Simulation summary

HSE06 gives BaCu4SnSe4 (space group Amm2) a magnetic moment of 0.00 Bohr magnetons per atom.